DFT results

With WC, we obtain for a nanosheet of HfSSe (P2<sub>1</sub>/m) (number of layers: 2) an E<sub>vac</sub> − E<sub>VBM</sub> of 5.8 eV. With MACE-MPA-0 (machine-learned potential), we obtain for CoPdSi2 (P21) a shear modulus (VRH average) of 55.50 GPa, a Hill-averaged Young's modulus of 152.2 GPa, a Poisson's ratio (Voigt–Reuss–Hill average) of 0.371, an aggregate compressional wave velocity V<sub>P</sub> of 6.033 km s⁻¹, a v<sub>t</sub> (polycrystal) of 2.730 km s⁻¹ and an elastic Debye temperature θ<sub>D</sub> of 396.5 K. Calculations on a nanosheet of SSeW (R3m) (number of layers: 2) with LDA (remark: doubtful) yield an EA of 4.5 eV. With HSE, we obtain for Sn substituting for As in Mg3AsSb (Pm) (1 in 6) a maximum local spin moment of 0.261 Bohr magnetons. Calculations on BiN<sub>4</sub>SbZn<sub>2</sub> (I-4m2) with PBE+D3(BJ) yield a DOS near E<sub>F</sub> (about ±0.4 eV) of 0.185 states/eV per atom. With GGA-PBEsol, we obtain for AgAl<sub>6</sub>Nb<sub>4</sub>Si<sub>3</sub>Zn<sub>2</sub> (Pmm2) a mean separation ⟨d⟩ between silver and its 12 closest neighbors of 2.828 Å. With GGA-PBEsol, we obtain for Al<sub>3</sub>N<sub>5</sub>ScY (Cm) a calculated E<sub>g</sub> of 1.1 eV. Calculations on the D023 zirconium trialuminide (100) surface (slab thickness = 10.0 Å) with GGA-PBEsol yield a surface energy per unit area of 1.9 J m-2. With GGA-PBE, we obtain for the neutral zirconium vacancy (V<sub>Zr</sub>) in NZr<sub>2</sub> (P4<sub>2</sub>/mnm) (cell size N<sub>atoms</sub> = 24) (remark: doubtful: the average over energy may be far from the value at the Fermi level itself, and can even change the other way) a DOS near E<sub>F</sub> (about ±0.4 eV) of 0.609 states/eV per atom. With PBE+rVV10L, we obtain for antimony incorporated on the tellurium sublattice (Sb<sub>Te</sub>) in NbSe<sub>2</sub>Te<sub>2</sub>W (P-6m2) (Sb doping level: 25%) a DOS near E<sub>F</sub> (about ±0.4 eV) of 0.412 states/eV per atom. With SevenNet-0 (machine-learned potential), we obtain for a neutral Te-on-Se antisite in PtSeTe (P3m1) (27-atom cell, from the pure elements) (remark: doubtful: it includes the strain energy of another functional's geometry) an E<sub>form</sub> of 0.2 eV. With GGA-PBEsol, we obtain for In6AlP2As5 (P1) a calculated HOMO-LUMO gap of 0.138 eV. With GGA-PBE, we obtain for yttrium monosulphide (YS) (Immm) a density of 4.758 g/cm3, an average nearest-neighbor distance of 2.763 Å and a mean separation ⟨d⟩ between yttrium and its 6 closest neighbors of 2.764 Å. In experiments on YS (Fm-3m), the density is 4.83 g/cm³. Calculations on the (010) surface of RbC2N3 (Pbcm) (9.8 Å film) with rSCAN yield an EA of 1.6 eV. Calculations on a neutral yttrium antisite on the scandium site (Y<sub>Sc</sub>) (site 2 of 3) in N<sub>6</sub>Sc<sub>5</sub>Y (P2/m) (24-atom simulation cell, with respect to the elemental phases) with PET-MAD-S 1.6 (machine-learned potential) yield an E<sub>form</sub> of 1.1 eV. With optB88-vdW, we obtain for sulfur incorporated on the oxygen sublattice (S<sub>O</sub>) in argentic oxide (AgO) (P4<sub>2</sub>/mmc) (site fraction 1/16) a DOS near E<sub>F</sub> (about ±0.4 eV) of 0.484 states/eV per atom.